DFT results

Ag4Au3Sn2 [C2/m] | r2SCAN | Sn 5p electron count per atom (filled states): 2.8 | tin 5p band centre (filled states only, Fermi level at zero): -3.69 eV
HfVIrAl [F-43m] | r2SCAN | Hf 5d electron count per atom (filled states): 3.2 | occupied Hf 5d band centre relative to the VBM: -2.94 eV | V 3d electron count per atom (filled states): 3.9 | occupied V 3d band centre relative to the VBM: -1.79 eV | Ir 5d electron count per atom (filled states): 8.0 | occupied Ir 5d band centre relative to the VBM: -3.44 eV
TbNi5Ge3 [Pnma] | r2SCAN | Ge 4p electron count per atom (filled states): 3.1 | germanium 4p band centre (filled states only, Fermi level at zero): -4.01 eV
TlGe2Se4 [Cm] | r2SCAN+rVV10 | Tl 6s electron count per atom (filled states): 1.9 | occupied Tl 6s band centre relative to the VBM: -4.20 eV | Tl 6p electron count per atom (filled states): 0.9 | Ge 4s electron count per atom (filled states): 1.4 | occupied Ge 4s band centre relative to the VBM: -8.86 eV | Ge 4p electron count per atom (filled states): 2.2
W2AlSi [P4mm] | r2SCAN | W 5d electron count per atom (filled states): 5.1 | tungsten 5d band centre (filled states only, Fermi level at zero): -2.71 eV | Al 3p electron count per atom (filled states): 2.2 | aluminum 3p band centre (filled states only, Fermi level at zero): -4.23 eV | Si 3p electron count per atom (filled states): 2.8 | silicon 3p band centre (filled states only, Fermi level at zero): -4.32 eV
Y4Au5Zn3 [Pm] | r2SCAN | Y 4d electron count per atom (filled states): 2.3 | yttrium 4d band centre (filled states only, Fermi level at zero): -2.50 eV | Au 5d electron count per atom (filled states): 9.6 | gold 5d band centre (filled states only, Fermi level at zero): -5.03 eV | Zn 3d electron count per atom (filled states): 10 | zinc 3d band centre (filled states only, Fermi level at zero): -7.42 eV
Zr2GaAl2 [Fdd2] | r2SCAN | Zr 4d electron count per atom (filled states): 3.2 | zirconium 4d band centre (filled states only, Fermi level at zero): -1.56 eV | Ga 4s electron count per atom (filled states): 1.0 | gallium 4s band centre (filled states only, Fermi level at zero): -6.71 eV | Ga 4p electron count per atom (filled states): 2.3 | gallium 4p band centre (filled states only, Fermi level at zero): -3.05 eV
LiAg2RhBr6 [R3] | r2SCAN+rVV10 | Ag 4d electron count per atom (filled states): 9.9 | occupied Ag 4d band centre relative to the VBM: -2.47 eV | Rh 4d electron count per atom (filled states): 7.8 | occupied Rh 4d band centre relative to the VBM: -2.39 eV | Br 4p electron count per atom (filled states): 5.4 | occupied Br 4p band centre relative to the VBM: -2.91 eV
LiBiUS4 [Imma] | r2SCAN+rVV10 | S 3p electron count per atom (filled states): 4.6 | occupied S 3p band centre relative to the VBM: -3.00 eV
LiPuZrS4 [Imma] | r2SCAN | Pu 6d electron count per atom (filled states): 2.0 | Pu 5f electron count per atom (filled states): 5.3 | plutonium 5f band centre (filled states only, Fermi level at zero): -1.00 eV | Zr 4d electron count per atom (filled states): 2.5 | S 3p electron count per atom (filled states): 4.7 | sulfur 3p band centre (filled states only, Fermi level at zero): -3.44 eV
BaCa4Si3 [P4/mmm] | r2SCAN | Ba 5p electron count per atom (filled states): 6.0 | barium 5p band centre (filled states only, Fermi level at zero): -14.03 eV | Si 3p electron count per atom (filled states): 4.2 | silicon 3p band centre (filled states only, Fermi level at zero): -1.65 eV
Ca2Pt2In3 [C2/m] | r2SCAN | Pt 5d electron count per atom (filled states): 9.2 | platinum 5d band centre (filled states only, Fermi level at zero): -3.32 eV | In 5s electron count per atom (filled states): 1.3 | indium 5s band centre (filled states only, Fermi level at zero): -5.92 eV | In 5p electron count per atom (filled states): 2.4 | indium 5p band centre (filled states only, Fermi level at zero): -3.04 eV
Y5Co2Zn [I4/mcm] | r2SCAN | Y 4d electron count per atom (filled states): 2.2 | yttrium 4d band centre (filled states only, Fermi level at zero): -1.54 eV | Co 3d electron count per atom (filled states): 7.9 | cobalt 3d band centre (filled states only, Fermi level at zero): -1.99 eV | Zn 3d electron count per atom (filled states): 9.9 | zinc 3d band centre (filled states only, Fermi level at zero): -7.04 eV
Ba3Ag2In4 [C2/m] | r2SCAN | Ba 5p electron count per atom (filled states): 6.0 | barium 5p band centre (filled states only, Fermi level at zero): -13.76 eV | Ag 4d electron count per atom (filled states): 9.9 | silver 4d band centre (filled states only, Fermi level at zero): -4.63 eV | In 5s electron count per atom (filled states): 1.4 | indium 5s band centre (filled states only, Fermi level at zero): -5.12 eV
Rb2PtPo2 [Immm] | r2SCAN+rVV10 | Rb 4p electron count per atom (filled states): 6.0 | occupied Rb 4p band centre relative to the VBM: -11.62 eV | Pt 5d electron count per atom (filled states): 9.1 | occupied Pt 5d band centre relative to the VBM: -2.21 eV | Po 6p electron count per atom (filled states): 4.7 | occupied Po 6p band centre relative to the VBM: -2.01 eV
La4YS4 [I4/m] | r2SCAN+rVV10 | La 5d electron count per atom (filled states): 2.1 | La 4f electron count per atom (filled states): 0.2 | lanthanum 4f band centre (filled states only, Fermi level at zero): -2.39 eV | Y 4d electron count per atom (filled states): 1.9 | yttrium 4d band centre (filled states only, Fermi level at zero): -2.44 eV | S 3p electron count per atom (filled states): 4.5